DFT results

KLaHf2O6 (Fm-3m), keeping the KLaTi2O6 lattice by DFT (PBEsol) (remark: without LO-TO splitting) → highest phonon wavenumber at q = 0 (without LO–TO splitting) 1097 cm-1